Computed values

GGA-PBEsol predicts that Ga6AlN2P5 (#8) has a formation energy from the elements of -0.37 eV atom⁻¹.
GGA-PBEsol gives Sn3Ge3S2Te4 (#6) a formation energy from the elements of -0.20 eV atom⁻¹.
AM05 gives Pb3Cd2Te5 (#166) (remark: doubtful: it includes the strain energy of another functional's geometry) a formation energy from the elements of -0.32 eV atom⁻¹.
LDA predicts that ordered Sc0.2In0.6Al0.2N (#44) (remark: doubtful: it includes the strain energy of another functional's geometry) has a formation energy from the elements of -0.98 eV atom⁻¹.
HSE predicts that KBrF6 (#166) (remark: doubtful: it includes the strain energy of another functional's geometry) has a formation energy from the elements of -1.42 eV atom⁻¹.
GGA-PBEsol gives Ti4MoCN2 (#187) a formation energy from the elements of -1.14 eV atom⁻¹.
MS1 predicts that CaCu3SiGe3O12 (#148) (remark: doubtful: it includes the strain energy of another functional's geometry) has a formation energy from the elements of -1.68 eV atom⁻¹.
r²SCAN predicts that In4NPAs2 (#156) has a formation energy from the elements of -0.15 eV atom⁻¹.
HSE predicts that FePdS2 (#187) has a formation energy from the elements of -0.26 eV atom⁻¹.
r²SCAN gives Cd3Zn3S2Se4 (#8) a formation energy from the elements of -0.81 eV atom⁻¹.
SevenNet-0 (machine-learned potential) predicts that As2SbTe3 (#164) (remark: doubtful: it includes the strain energy of another functional's geometry) has a formation energy from the elements of -0.02 eV atom⁻¹.
r²SCAN gives CaHgAl4Ge2 (R-3m) a formation energy from the elements of -0.23 eV atom⁻¹.
SevenNet-0 (machine-learned potential) gives SrSb4O6Br2 (I4/mmm) (remark: doubtful: it includes the strain energy of another functional's geometry) a formation energy from the elements of -1.48 eV atom⁻¹.
SevenNet-l3i5+D3(BJ) (machine-learned potential) gives C18H16S2 (P21/c) a formation energy from the elements of -0.07 eV atom⁻¹.
GGA-PBEsol gives Ta2MnPd9 (#139) (ordered, space group I4/mmm, 67% unlike pairs) (remark: not the ground state) a formation energy from the elements of -0.41 eV atom⁻¹.
BEEF-vdW predicts that V4CrMn3 (#123) (remark: doubtful: it includes the strain energy of another functional's geometry) has a formation energy from the elements of -0.24 eV atom⁻¹.
r²SCAN gives Ag6AsPTe8 (#6) a formation energy from the elements of -0.01 eV atom⁻¹.
LAK gives Cs2AgSiBr5Cl (#107) (remark: doubtful: it includes the strain energy of another functional's geometry) a formation energy from the elements of -1.34 eV atom⁻¹.
LDA gives Y3Pt2Ag3 (#189) a formation energy from the elements of -0.75 eV atom⁻¹.
GGA-PBEsol gives CaZn5Se6 (#12) a formation energy from the elements of -0.66 eV atom⁻¹.
LDA predicts that NbSnSi6C4Ge4 (#38) (remark: doubtful: it includes the strain energy of another functional's geometry) has a formation energy from the elements of 0.31 eV atom⁻¹.
r²SCAN gives In6P4SbAs (C222) a formation energy from the elements of -0.33 eV atom⁻¹.
r²SCAN predicts that Rh2Au4In7Sn (#6) has a formation energy from the elements of -0.28 eV atom⁻¹.
LDA gives Sb3Se4 (#166) a formation energy from the elements of -0.21 eV atom⁻¹.
rev-vdW-DF2 gives ZrSPo (#62) (remark: doubtful: it includes the strain energy of another functional's geometry) a formation energy from the elements of -1.15 eV atom⁻¹.
r²SCAN gives GeMnSe4 (#12) (remark: doubtful: it includes the strain energy of another functional's geometry) a formation energy from the elements of -0.42 eV atom⁻¹.
LDA predicts that ordered Cd0.8Hg0.2O (#87) (remark: doubtful: it includes the strain energy of another functional's geometry) has a formation energy from the elements of -1.22 eV atom⁻¹.
GGA-PBEsol gives MgV4Co5 (#123) a formation energy from the elements of -0.10 eV atom⁻¹.
HSE predicts that Pd3Cd7 (Im-3m) (remark: doubtful: it includes the strain energy of another functional's geometry) has a formation energy from the elements of -0.27 eV atom⁻¹.
LDA predicts that Li2TeCl6 (#162) (ordered, space group P-31m, 33% unlike pairs) has a formation energy from the elements of -1.04 eV atom⁻¹.
r2SCAN+rVV10 gives Zr3Au (#123) (remark: doubtful: it includes the strain energy of another functional's geometry) a formation energy from the elements of -0.34 eV atom⁻¹.
SevenNet-0 (machine-learned potential) predicts that Ni9ZnP2 (#123) has a formation energy from the elements of -0.24 eV atom⁻¹.